DFT results

wurtzite gallium(III) nitride (space group P6_3mc, no. 186), pair made of a S-for-N substitution and an In-for-Ga substitution; r2SCAN meta-GGA; lowest energy found relative to the nearest-neighbour configuration for defects 3.23 Å apart in charge state +1: -0.40 eV; lowest energy found relative to the nearest-neighbour configuration for defects 3.73 Å apart in charge state +1: -0.28 eV; lowest energy found relative to the nearest-neighbour configuration for defects 3.74 Å apart in charge state +1: -0.24 eV; lowest energy found relative to the nearest-neighbour configuration for defects 4.54 Å apart in charge state +1: -0.17 eV
monoclinic hafnium dioxide, pair made of a Ta-for-Hf substitution and a Sn-for-Hf substitution; r2SCAN meta-GGA; lowest energy found relative to the nearest-neighbour configuration for defects 4.54 Å apart in charge state +1: 0.09 eV